Computed values

ordered HgGe0.5Si0.5As2 (#82), +2% uniaxial strain along [001] by optB88-vdW → cell volume per atom 26 A^3/atom
CuAu-ordered Ga0.5Al0.5N (#115), at 6 GPa by GLLB-SC → computed energy gap 4.8 eV
Pb2CdSSe2 (#44) by PBEsol → computed energy gap 0.2 eV
SrNbO3 (#74) by LDA → N(E) within ~0.4 eV of EF 0.256 states/eV per atom
IrPt (#123) by PET-OMat-S (machine-learned potential) → ΔHf 0.1 eV per atom
ordered Ta0.5Nb0.5Pd (#123) by r²SCAN+SOC → N(E) within ~0.2 eV of EF 0.758 states/eV per atom
HfTiS2Se2 (P-3m1) by r²SCAN+D3(BJ) → unit cell dimension a 3.588 Å, c lattice constant 11.86 Å, crystal density 5.631 g/cm3, nearest-neighbor distance averaged over all atoms 2.547 Å, average bond length from Ti to its 6 closest atoms 2.462 Å
MnGa2In6 (#189) by PBEsol+SOC → computed energy gap 0.0 eV
Al2AsSb (P3m1), at 2 GPa by HSE06 → computed energy gap 1.1 eV
Rh2PdAuNi4Ge4 (#107), +0.8% biaxial strain in the (001) plane by HSEsol → N(E) within ~0.4 eV of EF 0.185 states/eV per atom, E_strained − E_unstrained 1.553 meV per atom, average in-plane normal stress (+ tensile, − compressive) 2.344 GPa
MgGa2PbN4 (#121) by r²SCAN+rVV10 → computed energy gap 0.9 eV
MnNi2SnN (#123) by r²SCAN+rVV10 → N(E) within ~0.4 eV of EF 0.433 states/eV per atom, near-EF spin polarization 9.39 %, maximum site-projected spin moment 2.877 μB